{"formula": "Ni2AuIn4 intermetallic", "sg": "R-3m", "xc": "PBEsol+DMFT", "long-time d-shell moment in the paramagnet (maximum over sites) [μ_B]": 0.039, "largest instantaneous d-electron local moment [μ_B]": 0.949, "mass enhancement m*/m": 1.141}